DFT results

Formula  Space group  Theory  Lightness (L*)  CIELAB a*  CIELAB b*  C*_ab
CaMgAg2Ga2  P-3m1  r2SCAN  78  11  -3  11